compound  symmetry  case  method  remark  result
polar o-phase (Pca21) ZrO2 (001) film with 12 layers of metal ions and vacuum on both sides  -  polar along c, both faces bare and identified by their as-cleaved polarity  r2SCAN+rVV10  not checked against measurements; the film left that phase as it relaxed, and what it became depends on the search  mean bond length of O bound to 2 cations (at the polarization's negative face) 1.98 Å; mean Bader charge of O bound to 2 cations (at the polarization's negative face) -1.22 e; mean bond length of O bound to 4 cations (at the polarization's negative face) 2.23 Å; mean Bader charge of O bound to 4 cations (at the polarization's negative face) -1.39 e
H-covered Si(001)-2×1  -  neutral Pb atom on Si's site, 2.36 nm² cell  r2SCAN+rVV10  -  mean length of the Pb atom's bonds to the host (in the top atomic layer) 2.64 Å; mean length of the Pb atom's bonds to the host (in the second atomic layer) 2.62 Å; mean length of the Pb atom's bonds to the host (in the third atomic layer (between the dimer rows)) 2.60 Å; mean length of the Pb atom's bonds to the host (in the third atomic layer (under a dimer row)) 2.58 Å; mean length of the Pb atom's bonds to the host (in the fourth atomic layer (between the dimer rows)) 2.60 Å; mean length of the Pb atom's bonds to the host (in the fourth atomic layer (under a dimer row)) 2.56 Å
Ga2O3 with an amorphous structure  -  Ga atom (bonded to 5 O at 1.83 to 2.13 Å), pristine, quenched model 1  HSE06 on r2SCAN geometries  such values missed their lab check; a learned potential made the glass  quadrupole coupling C_Q of ⁷¹Ga -18.6 MHz
ordered In0.75Al0.25As  P-43m  phosphorus in an interstitial position (P(i)), ordered alloy, chemical potentials referenced to the elemental phases  rev-vdW-DF2 with HSE06 band edges  a lower state may be missing; not checked against measurements  formation energy with Fermi level in mid gap 2.36 eV; most stable charge with Fermi level in mid gap 1 e
Ir(111), with a quarter layer of O in fcc hollows (2×2)  -  O atom (bonded to O, and to 2 Ir of the surface) of intact adsorbed O3, coverage 0.98 per nm²  RPBE ΔSCF on r2SCAN+rVV10 geometries  not checked against measurements; at best metastable, as a reacted form is lower  core-level O 1s binding-energy shift (relative to O bonded to O in gaseous O3, after adding the adsorbate-free surface's work function) -4.38 eV
a-InZnO (In:Zn = 1:3)  -  O atom (of a hydroxyl; neighbours Zn at 2.08 Å (which has 4 O), Zn at 2.09 Å (4 O), In at 2.32 Å (5 O); H at 0.974 Å; 0.97 Å from the defect) at an O vacancy holding two H (charge +2; as one H on metal and a hydroxyl; the missing O was bonded to 3 In and 1 Zn; nearest metals Zn at 2.1 Å, In at 2.1 Å, In at 2.2 Å, In at 2.7 Å and Zn at 2.8 Å)  HSE06 ΔSCF on r2SCAN geometries  a learned potential made the glass; without the cell's charged background, about 0.2 eV higher per unit of positive charge  core-level O 1s binding-energy shift (relative to its element's mean in the defect-free film) 1.58 eV
bare Mo(110)  -  surface Mo atom (bonded to H and 10 Mo, and to Si of the adsorbate; level with the adsorbate-free surface's top heavy atom) beside the adsorbed product of the step SiHMe3 → SiMe3* + H*, coverage 0.89 per nm²  RPBE ΔSCF on r2SCAN+rVV10 geometries  its lab check passed, but had no case like this; the product may have lower forms  core-level Mo 3d5/2 binding energy (from the Fermi level, calibrated to one measured line) 227.70 eV; core-level Mo 3d5/2 binding-energy shift (relative to the substrate's own line) -0.20 eV
rhombohedral InGaZnO4 (R3m) with Al substituting for 25% of the Ga (3.1×10²¹ dopants per cm³)  -  periodically doped crystal, Ga and Zn segregated by layer, neutral dopants, cell held at the pristine r2SCAN size and shape, no spin-orbit interaction  HSE06 on r2SCAN geometries  not checked against measurements  shift of the valence band edge on doping (aligned at the host's cores) -0.007 eV; spectral weight kept by the valence band edge 99 %; share of the valence band edge on Al 0.1 %; shift of the conduction band edge on doping (aligned at the host's cores) 0.118 eV; spectral weight kept by the conduction band edge 99 %; share of the conduction band edge on Al 2.4 %